Simulation summary

| Compound | Space group | System | Theory | Mean isomer shift against Ru metal [mm/s] |
|---|---|---|---|---|
| tetragonal Y5Ru4Cu | No. 123 | 99Ru Mössbauer spectrum | r2SCAN | -0.17 |